{"compound": "the reaction HfH* → Hf* + H* on Hf/N-terminated HfN(100)", "method": "rev-vdW-DF2", "remark": "the program warned about an electronic state", "d(Hf–H) at the transition state for the bond being cleaved [angstrom]": 3.39, "ν_imag of the transition state (magnitude, slab frozen) [cm^-1]": 338, "q_Bader(ads) at the TS [e]": -0.28, "E_ZPE(TS) − E_ZPE(IS) [eV]": -0.06}